Computed values

| formula | symmetry | case | method | remark | work function φ [eV] |
|---|---|---|---|---|---|
| monoclinic Ti$_6$CN$_2$O$_3$ | C2/m, monoclinic | (100) surface plane, 12.8 Å film | HSE06 | - | 2.0 |
| YInBi$_2$ | - | slab model of the (110) surface, about 9 Å thick, with Lu for the outermost Y | PBEsol | - | 3.9 |
| monoclinic Ba$_4$PtAg$_2$ | C2/m, monoclinic | (110) surface plane, 4.5 Å film | r2SCAN+D3(BJ)-ATM | - | 2.3 |
| tetragonal SrScP | P4/nmm, tetragonal | (100) surface plane, 16.6 Å film | r2SCAN+SOC | - | 3.1 |
| tetragonal CaLa$_4$Zn$_5$ | P4/mmm, tetragonal | (101) surface plane, 10.8 Å film | HSE06 | - | 3.0 |
| orthorhombic Zr$_6$Ru$_5$Pd | Immm, orthorhombic | (001) surface plane, 13.8 Å film | r2SCAN | - | 4.1 |
| tetragonal WCoNi$_2$ | I4/mmm, tetragonal | (100) surface plane, 5.2 Å film | HSE03 | doubtful: the cells may be in different spin or electronic states, so their differences needn't come from the stated change | 4.7 |
| monoclinic Co$_2$Pt$_2$Ni$_5$ | C2/m, monoclinic | (100) surface plane, 10.2 Å film | HISS | - | 4.1 |
| tetragonal Zr$_4$CoPd | P4/mcc, tetragonal | (110) surface plane, 9.1 Å film | HSE06 | - | 3.2 |
| orthorhombic gersdorffite (nickel arsenic sulfide) | - | (010) surface plane, 16.8 Å film | BEEF-vdW | - | 5.1 |
| monoclinic V$_2$CrS$_6$ | C2/m, monoclinic | nanosheet, 1 layer | rVV10 | - | 5.7 |
| orthorhombic Sr$_3$ZnIn | Cmcm, orthorhombic | (001) surface plane, 8.5 Å film | PBEsol | - | 3.0 |